RhSbS(001) surface in P213, slab thickness = 9.0 Å / DFT (LDA) / ionization energy: 5.09 eV
Sc3Pt2Sn3 in P31m / DFT (PBEsol) / density of states N(E) averaged over approximately EF ± 0.4 eV: 0.454 states/eV per atom
Ti2CO(110) surface in I41/amd, slab thickness = 6.0 Å / vdW-DF2 / density of states N(E) averaged over approximately EF ± 0.2 eV: 0.647 states/eV per atom
La4In3(10-10) surface in R-3, slab thickness = 8.4 Å / hybrid DFT (HSE06) / density of states N(E) averaged over approximately EF ± 0.2 eV: 0.672 states/eV per atom
Co2Cu2Ni in C2/m / DFT (PBEsol) / density of states N(E) averaged over approximately EF ± 0.4 eV: 0.989 states/eV per atom / spin polarization near EF: -63.22 % / G_VRH: 87.64 GPa / Hill-averaged Young's modulus: 229.9 GPa / highest Γ-point phonon frequency of the simulation cell: 278.0 cm^-1 / maximum atom-resolved spin moment: 1.660 Bohr magnetons
HfPo(11-20) surface in P63/mmc, slab thickness = 9.3 Å / WC / electron work function: 3.60 eV
CaCuBi in Pnma, (010) surface, 11.5 Å film / DFT (PBEsol) / ionization energy: 3.51 eV
Sc2Se3(010) surface in P21/m, slab thickness = 7.6 Å / DFT (PBEsol) / theoretical minimum vertical band gap: 1.435 eV [lab value: bulk Sc2Se3 (Fddd): band gap = 2.13 eV]
Fe2Ga2S5 in P-3m1, sheet, 2 layers / r2SCAN+rVV10 (remark: not the ground state) / maximum atom-resolved spin moment: 3.566 Bohr magnetons
HfS2Br2 in C2/m, freestanding sheet, 1-layer / rev-vdW-DF2 / formation energy from the elements: -1.34 eV per atom
RuH in Fm-3m / DFT (PBEsol) / density of states N(E) averaged over approximately EF ± 0.4 eV: 0.591 states/eV per atom
ordered In0.75Al0.25P0.75Sb0.25 in Cm, As atom occupying a Sb lattice site, on 1 of 4 sublattice sites / hybrid DFT (HSE06) / theoretical max. energy gap near EF: 1.198 eV / theoretical electronic gap between occupied and empty levels: 1.198 eV
Co5Pt4Ni4 in I4/m / DFT (PBEsol) / volume per atom: 12.0 Å3/atom
LaVNiP2 in I-4m2, neutral La vacancy, vs. pure elements, 25 atoms/cell / hybrid DFT (HSE06) (remark: doubtful: it includes the strain energy of another functional's geometry) / defect formation enthalpy ΔHf: 3.95 eV
TiMoS2SeTe in Pm / r2SCAN+D3(BJ) / theoretical electronic band gap: 0.00 eV
HfZr6C2N5 in Imm2, B substituting for N (site 4 of 5), 1 in 10 / DFT (r2SCAN) / a: 3.280 angstrom / unit-cell edge length b: 4.630 angstrom / c: 22.95 angstrom / mean distance between the dopant and its 6 nearest neighbours: 2.332 angstrom / relative change in volume per atom: 1.394 %
Ba2ZnSi2O7 in C2/c, Cl atom occupying an O lattice site (site 4 of 4), on 1 of 14 sublattice sites / DFT (r2SCAN) / net spin magnetisation per cell: 1 Bohr magnetons / maximum atom-resolved spin moment: 0.113 Bohr magnetons
Ag4SnSe5 in I4/m, (001) surface, 8.2 Å film / DFT (LDA) / density of states N(E) averaged over approximately EF ± 0.2 eV: 0.531 states/eV per atom
W in Im-3m / DFT (r2SCAN) / density of states N(E) averaged over approximately EF ± 0.4 eV: 0.426 states/eV per atom / G_VRH: 160.3 GPa / Hill-averaged Young's modulus: 412.3 GPa / stiffness matrix element C11: 552.5 GPa / stiffness matrix element C12: 205.0 GPa / stiffness matrix element C44: 151.9 GPa [lab value: shear modulus = 160 GPa (isotropic-solid value), Young's modulus = 410 GPa (wire), C11 = 501 GPa (bcc), C12 = 205 GPa (single crystal, 293 K), C44 = 151 GPa (bcc, single crystal, 298 K)]
V5Ir4Pt in P4/mmm / SevenNet-l3i5 (machine-learned potential) / volume per atom: 14.1 Å3/atom
FeRh5Ga4(110) surface in P4/mmm, slab thickness = 4.2 Å / DFT (PBEsol) / electron work function: 4.88 eV
IrRh8(001) surface in I4/mmm, slab thickness = 3.8 Å / hybrid DFT (HSE06) / electron work function: 5.18 eV
TiCu3S4 in P-43m, neutral H interstitial defect, simulation box of 32 atoms / DFT (PBEsol) / maximum change in position of a host atom: 0.586 angstrom
Ta4Rh5In(110) surface in P4/mmm, slab thickness = 6.1 Å / HSE12s / theoretical electronic band gap: 0.00 eV
Hf2VTe6 in C2/m, freestanding sheet, 2 ML / DFT (r2SCAN) / spin polarization near EF: 53.21 % / maximum atom-resolved spin moment: 1.925 Bohr magnetons
Tl2HgGeBr6 in R3 / DFT (PBEsol) / a: 7.640 angstrom / c: 18.85 angstrom
ordered Rb0.2K0.8F(100) surface in C2/m, slab thickness = 11.0 Å / HISS / electron affinity (EA): 1.04 eV
Sc2AlN3(100) surface in P21/m, slab thickness = 10.6 Å / r2SCAN+D3(BJ) / specific surface energy: 4.19 J/m²
SrSbO2Cl(010) surface in P21/m, slab thickness = 12.5 Å / r2SCAN+rVV10 / ionization energy: 5.46 eV
HgSn3SbP(010) surface in P21/m, slab thickness = 7.9 Å / DFT (r2SCAN) / density of states N(E) averaged over approximately EF ± 0.2 eV: 0.351 states/eV per atom
TiMo4S8Se2 in Cm, freestanding sheet, 1-layer / DFT (LDA) (remark: doubtful) / ionization energy: 5.84 eV
Ba6SSe5 in C2/m, Sb substituting for Se (site 2 of 3), 1 in 20 / hybrid DFT (HSE06) / substitutional energy: 3.43 eV